CdMgGe2As4 (space group I-4) by HSE06 + spin-orbit coupling => undoped Seebeck coefficient at 600 K in the density-of-states scattering model -920 μV/K, undoped Seebeck coefficient at 900 K in the density-of-states scattering model -612 μV/K